Calculated properties

r²SCAN+D3(BJ) gives AuCl3 (space group P21/c) a shortest Au–X distance (X in the first shell) of 2.258 Å and a maximum distance from Au to its first-shell neighbors of 2.355 Å.